DFT results

Calculations on CoNi3GeSi3 (space group Pm) (+1% biaxial strain in the (010) plane) with LDA yield a volume of 11.7 Å³/atom.